At the PBEsol level, Sc2Tl2C (P-3m1) shows an E$_{form}$ of -0.46 eV/atom.

At the HSE06 level, hafnium oxysulfide (R$\bar{3}$m) shows a computed band-gap energy of 3.44 eV.

According to HSE06, thallium fluoride (Cmcm) has a computed E$_g$^dir of 3.34 eV.

At the time-dependent LDA level, cesium hydrosulfide (P4mm) shows a main peak position of the TDDFT energy-loss function of 21.1 eV.